Calculated properties

| crystal | space group | case | method | remark | result |
|---|---|---|---|---|---|
| ScSbSTe2 | - | 2D form | RPBE | - | calculated VBM–CBM gap 0.81 eV |
| beta-NiMn | - | (110) face, 8.1 Å film | PBEsol | - | average nearest-neighbor distance 2.436 Å; film thickness t from the outermost nuclear positions 6.225 Å; min. internuclear distance 2.378 Å |
| GaN (gallium nitride) | - | thin (110)-oriented layer, about 10 Å thick | PBE | - | E_vac − E_CBM 3.96 eV |
| rhombohedral CuFeHf2O6 | No. 146 | - | PBE | - | lattice parameter a 5.390 Å; c lattice constant 14.27 Å |
| GeTiO3 | R-3 | sheet, 1 layer | vdW-DF-cx | - | ionisation energy 5.85 eV |
| KBiS2 | R-3m | neutral S vacancy, 28-atom cell, from the pure elements | PET-OMat-S (machine-learned potential) | - | ΔE_f 2.26 eV |
| tetragonal CaBe2Ge2 | No. 129 | (100) face, 3.9 Å film | rSCAN | - | work function 3.93 eV |
| trigonal WMoSTe3 | No. 156 | Cl_S center, 1 in 4 | rev-vdW-DF2 | - | lattice parameter a 3.445 Å; c lattice constant 13.68 Å; mean dopant–neighbour distance over the 3 closest atoms 2.569 Å; relative change in mean atomic volume 0.634 % |
| tetragonal K2BrCl | No. 123 | - | r2SCAN | - | ε(0) 5.1 |
| orthorhombic HfSiO4 (hafnium silicate) | No. 65 | V_Si^{0} center, 24-atom cell | PBEsol | - | mean outward NN displacement Δr around the defect 0.327 Å; displacement d_max of the most displaced host atom 0.505 Å |
| rhombohedral CaGeSi | No. 160 | (11-20) face, 3.9 Å film | PBE | doubtful | ionisation energy 3.07 eV |
| monoclinic AgAlSb4O12 | No. 10 | V_Sb^{0} center (site 1 of 2), 36-atom cell, from the pure elements | PBE | doubtful | ΔE_f 8.11 eV |